First-principles data

Formula  Symmetry  System  Functional  Result
GaAl3N4  P-4m2  -3.6% biaxial strain in the (001) plane, other dimensions held  rSCAN  E(ε) − E(0) 43.10 meV atom⁻¹; mean biaxial stress (tension positive) -19.37 GPa
hexagonal Al4SiC4  -  +3% axial strain along [1-100] at fixed cross-section  PET-OMat-S+D3(BJ) (machine-learned potential)  E(ε) − E(0) 10.59 meV atom⁻¹; uniaxial stress σ (positive in tension) 9.896 GPa
SrLi2SiTe4  I-42m  +2.4% biaxial (001) strain at constant perpendicular cell length  MACE-MPA-0 (machine-learned potential)  E(ε) − E(0) 7.296 meV atom⁻¹; mean biaxial stress (tension positive) 1.504 GPa
zinc-blende cadmium monosulfide  -  -0.75% uniaxial deformation along [111]  PET-OMAD-S (machine-learned potential)  E(ε) − E(0) 0.265 meV atom⁻¹; uniaxial stress σ (positive in tension) -0.467 GPa